r²SCAN gives orthorhombic Ba3 Na1 O20 Si6 Y3 in #40 a compression modulus of 95 GPa.
r²SCAN gives MgZn2WO6 in R3 a compression modulus of 157 GPa.
r²SCAN gives tetragonal Ga1 Sc1 Zr2 in #123 a compression modulus of 86 GPa.
r²SCAN predicts that tetragonal C1 Cu1 La2 Ru1 in #123 has a compression modulus of 96 GPa.